| crystal | symmetry | case | method | result | experimental value |
|---|---|---|---|---|---|
| GeH₃F | P2₁/c, no. 14 | - | HSE12s | theoretical smallest direct gap 7.287 eV | - |
| KTlBa₂Br₆ | R3, no. 146 | - | HSE06 | theoretical smallest direct gap 5.245 eV; median energy of the optical transitions 8.992 eV | - |
| ordered Mg₀.₅Zn₀.₅S | Pmc2₁, no. 26 | - | M05-2X | theoretical smallest direct gap 6.062 eV | - |
| SbAs₃Te₆ | P2₁/m, no. 11 | +1.2% (001) biaxial strain | r2SCAN0 | theoretical smallest direct gap 1.561 eV | - |
| C₂H₆Zn | P2₁/c, no. 14 | - | HSE06+D3 | theoretical smallest direct gap 5.667 eV | - |
| CsSbN₂ | Fd-3m, no. 227 | - | GW (G0W0 from HSE06) | theoretical smallest direct gap 1.975 eV | - |
| Mg₃Cd₃Se₄Te₂ | P3m1, no. 156 | - | AM05 | theoretical smallest direct gap 0.695 eV | - |
| silver pyrosilicate (Ag₆Si₂O₇) | P2/c, no. 13 | -1.5% axial strain in the [010] direction | PBEsol | theoretical smallest direct gap 0.477 eV | - |
| LaZnGeI | R-3m, no. 166 | +3.6% (0001) biaxial strain | HSE06+D3 | theoretical smallest direct gap 1.020 eV; energy relative to the unstrained cell 21.99 meV/atom; mean in-plane stress, positive in tension 3.152 GPa | - |
| C₄H₄TlI₃N₂ | P-1, no. 2 | - | N12 | theoretical smallest direct gap 1.871 eV | - |
| C₁₂O₁₂Ru₄S₄ | I-43m, no. 217 | under an applied pressure of 3 GPa | GW (G0W0 from PBE) | theoretical smallest direct gap 4.215 eV | - |
| C14H12N2S4 | P-1 | at 2 GPa | DSH | theoretical smallest direct gap 2.498 eV | - |
| GaBP₂ | P3m1, no. 156 | -0.8% (11-20) biaxial strain | GW (G0W0 from r2SCAN) | theoretical smallest direct gap 1.282 eV | - |
| CdI2-type silicon disulfide | - | - | HSE06+D3 | theoretical smallest direct gap 2.913 eV; hole mass (harmonic mean over directions) 0.454 m_e | - |
| C12H4Cl4Se2S4 | P-1 | - | HSE06 | theoretical smallest direct gap 0.355 eV | - |
| SrLaPSe | R3m, no. 160 | - | HSE06 | theoretical smallest direct gap 1.883 eV; hole mass (harmonic mean over directions) 0.618 m_e | - |
| C20H10N2 | P-1 | at 4.5 GPa | TASK | theoretical smallest direct gap 0.836 eV | - |
| ScInAl₂N₄ | Cmmm, no. 65 | under an applied pressure of 3 GPa | DD-r2SCANH | theoretical smallest direct gap 4.186 eV | - |
| CO2 | Pa-3 | +3% uniaxial strain along [110] | DSH | theoretical smallest direct gap 12.31 eV | - |
| AuS₂I | C222₁, no. 20 | - | DD-r2SCANH | theoretical smallest direct gap 1.313 eV | - |
| W2AlInO8 | Cm | - | LAK | theoretical smallest direct gap 1.516 eV | - |
| 10H-zinc sulfide | P6₃mc, no. 186 | - | HSE06 | theoretical smallest direct gap 3.415 eV | ZnS (zinc blende, F-43m): band gap 3.68 eV (direct, bulk) |
| wadsleyite (Mg2SiO4) | Imma | +3.6% biaxial strain in the (001) plane, other dimensions held | MS-PBEl | theoretical smallest direct gap 4.888 eV | unstrained Mg2SiO4 (forsterite, Pnma): band gap 8.4 eV (single crystal) |
| molybdenum hexafluoride (MoF₆) | Im-3m, no. 229 | under an applied pressure of 6 GPa | RS-DDH | theoretical smallest direct gap 8.561 eV | - |